DFT results

sX-LDA run on Cd₄Te₂SSe (space group Cm) finished: computed minimum direct band gap = 1.026 eV, direction-averaged hole mass mh (harmonic mean) = 0.307 m_e